Simulation summary

1. Cs3ReO4 in Imm2, No. 44, Cr_{Re}, site fraction 1/4: r2SCAN meta-GGA (remark: doubtful) computed widest gap near the Fermi level 1.908 eV
2. Cs2RbFeF6 in Fm-3m, No. 225: HSE06 hybrid DFT computed widest gap near the Fermi level 5.261 eV, computed gap between filled and empty levels 5.261 eV, largest spin moment on one atom 4.268 μB
3. BS2 in P21/c, No. 14: HSE06+D3(BJ) computed widest gap near the Fermi level 3.305 eV, computed gap between filled and empty levels 3.305 eV
4. Na2CdSTe in P3m1, No. 156, N_{S}, 16.7% N doping: r2SCAN meta-GGA computed widest gap near the Fermi level 1.133 eV, computed gap between filled and empty levels 0.000 eV